DFT results

211 MAX phase vanadium aluminum carbide, Sb on the Al site, site fraction 1/8 by r2SCAN+SOC -> substitution energy 1.0 eV